First-principles data

Compound	Symmetry	Case	Method	Result
Pt₂CoFe	P4/mmm, #123	-	PBEsol+DMFT	largest screened d-shell local moment in the paramagnetic phase 2.684 Bohr magnetons; maximum short-time (τ = 0) d-shell moment 2.888 Bohr magnetons
1T-TiSe₂	P3̄m1, #164	uniaxially strained by +2.4% along [112̄0]	PBEsol+DMFT	largest screened d-shell local moment in the paramagnetic phase 0.000 Bohr magnetons; maximum short-time (τ = 0) d-shell moment 1.466 Bohr magnetons; quasi-particle mass in units of the bare band mass 1.095